First-principles data

At the scalar-relativistic Hartree-Fock level, an isolated system of one neutral boron atom and one neutral cobalt atom (lowest electronic state found, relative to the separated-atom limit) (remark: not checked against measurements) shows an interaction energy (0.35 Å apart) of 772.2 eV, an interaction energy (0.4 Å apart) of 551.9 eV, an interaction energy (0.45 Å apart) of 404.5 eV, an interaction energy (0.5 Å apart) of 298.8 eV, an interaction energy (0.6 Å apart) of 163.8 eV and an interaction energy (0.7 Å apart) of 91.20 eV.
At the LAK on r2SCAN geometries level, the metal atom (of those within 4 Å) whose 1s level changes most at interstitial H (charge +1) in amorphous InGaZnO_x (In/Ga/Zn molar ratio 1/3/6) (remark: such values missed their lab check; a learned potential made the glass; some sites aren't minima in HSE06; some sites include a lasting rearrangement of the glass) shows a size of the quadrupole coupling C_Q of ⁶⁷Zn (mean over 10 sites where that is Zn) of 31.6 MHz, a size of the quadrupole coupling C_Q of ⁶⁷Zn (lowest of 10 sites where that is Zn) of 2.5 MHz, a size of the quadrupole coupling C_Q of ⁶⁷Zn (highest of 10 sites where that is Zn) of 56.0 MHz, a scatter (1σ) of the size of the quadrupole coupling C_Q of ⁶⁷Zn (over 10 sites where that is Zn) of 18.5 MHz, a size of the quadrupole coupling C_Q of ⁶⁷Zn (mean over the 3 sites where it's bonded to 3 O) of 55.2 MHz and a size of the quadrupole coupling C_Q of ⁶⁷Zn (mean over the 5 sites where it's bonded to 4 O) of 26.1 MHz.
According to HSE06 on r2SCAN geometries, an O atom (bonded to 2 In, 1 Ga and 1 Zn at 2.04 to 2.16 Å) in melt-quenched amorphous InGaZnO₄ (quench rate 270 K/ps) (quenched structure 1, no defects) (remark: such values missed their lab check; a learned potential made the glass) has a quadrupole coupling C_Q of ¹⁷O of -1.84 MHz.
According to HSE06+D3(BJ), a dangling bond on an O atom bonded to three Hf, near the interface between amorphous HfO₂ and 1L MoS₂ (z = 1.5 Å into amorphous HfO₂, with z = 0 at interface 2) (remark: one site in one model; the defect moves or rebonds away from this site; this method missed its lab check; includes rebonding) has a mass-weighted displacement ΔQ between the charge states (+1/-1) of 9.1 amu^½ Å.
At the a mean-field microkinetic model on rev-vdW-DF2 (worse than guessing on published processes) level, thermal ALD of TiSi2 on Si-terminated C49-TiSi2(021) (axes a < c < b) from TiCl4, then Si2H6 (doses: 10 Pa for 2 s then 100 Pa for 10 s, with 5 s purges) (remark: this model missed its lab check; some by-products' volatility is assumed) shows a lowest temperature of the ALD window (scanned from 50 to 400 °C) of 275 °C and a highest temperature of the ALD window (scanned from 50 to 400 °C) of 400 °C.
According to rev-vdW-DF2, an ordered monolayer of the carboxylic acid C13H10O2 (R-COOH → RCOO* + ½ H2, R = biphenyl-4-yl) on bare (100)-oriented TiN surface (remark: not checked against measurements; a small difference, which magnifies errors) has a reaction energy per added molecule (on going from 3.20 to 3.74 per nm², negative if favourable) of -3.2 eV and a reaction energy per added molecule (on going from 3.74 to 4.48 per nm², negative if favourable) of -3.4 eV.
At the RPBE//rev-vdW-DF2 level, AlFI₂(ads) on Al₃Ti(110) with Al termination (remark: the same calculation in rev-vdW-DF2 missed its lab check) shows an adsorption energy (negative if bound) of -1.49 eV and a formation energy (against Al(s), HF(g), HI(g) and H2(g)) of -4.44 eV.
At the transition-state theory on HSE06-D3(BJ)//r2SCAN+rVV10 level, the reaction [C4H9O3P]H* + MoF6 → [C4H9O3P]MoF5* + HF at a full inhibitor layer of butylphosphonic acid (bound by BuPO3H2 + OH* → PC4H10O3* + H2O; 3.4 per nm²) on amorphous SiO₂ film surface with an areal OH density of 4.1/nm² (cell footprint 1.45 nm², gas pressure set to 10 Pa) (remark: not checked against measurements; from a constrained structure, not a true saddle; one patch of a glass that a learned potential made; the products lie above the transition state; the slab has a lower form; the top may be a constrained point on the way into the layer; with estimated vibrations) shows a log10 of the net rate per site in s⁻¹, ignoring competing reactions (250 °C) of -3.0, a log10 of the net rate per site in s⁻¹, ignoring competing reactions (400 °C) of -2.1 and a log10 of the net rate per site in s⁻¹, ignoring competing reactions (550 °C) of -1.5.